r2SCAN+rVV10 on rescaled PBEsol geometries run on Co (space group P6_3/mmc, No. 194), brittle cleavage along a (0001) sheet of S solutes occupying Co lattice sites, 4.78 S atoms/nm² (1 per 4 primitive surface cells), charge-neutral supercell, cleaved between atomic layers 1.98 Å apart (remark: the same calculation in PBEsol missed its lab check) finished: change in relaxed cleavage energy per sulfur atom (energy of segregation from the crystal to the cleaved surface, negative means embrittlement) = -2.13 eV, relative shift of the relaxed separation work from the pure-crystal value = -31.8 %
RPBE on rescaled r2SCAN geometries run on Cu (space group Fm-3m), cleavage through a sheet of S on Cu sites in the (111) plane, 4.52 S per nm² or 1 per 4 primitive cells of the plane, neutral cell, cut between atomic planes 2.06 Å apart (remark: the same calculation in r2SCAN missed its lab check) finished: change in relaxed cleavage energy per sulfur atom (energy of segregation from the crystal to the cleaved surface, negative means embrittlement) = -1.21 eV, relative shift of the relaxed separation work from the pure-crystal value = -37.4 %